Computed values

At the rev-vdW-DF2 level, AlCl3(ads) on Al3Ti(110) (Al-term., 3.6 CH3CH(CH3)O/nm² preadsorbed) (1.4 nm² of surface per periodic cell) (remark: the layer rearranges into a higher form than its reference, and a lower one may exist; an adsorbed state may be short-lived) shows a smallest bond length between Al of the adsorbate and Ti of the surface of 2.69 Å, a shortest Al_ads–Al_surf distance of 2.85 Å, a smallest bond length between Cl of the adsorbate and Al of the surface of 2.43 Å and a maximum Al–Cl bond distance in the adsorbate of 2.38 Å.